Computed values

Crystal; Symmetry; Case; Method; Remark; ΔE_sub [eV]
cubic NiSi2; No. 225; Co-for-Ni substitution, 1 in 8; PBEsol; -; -0.73
monoclinic Mo4Nb2Ti; No. 8; Sn-for-Nb substitution (14-fold site), 1 in 8; PBE; doubtful: it includes the strain energy of another functional's geometry; 0.01
full-Heusler AlCo2Fe; -; Ga-for-Fe substitution, 1 in 8; PET-OMat-S (machine-learned potential); -; -0.17
orthorhombic ISbSe; No. 62; As-for-Se substitution, 1 in 8; PBE+D3(BJ); -; 1.45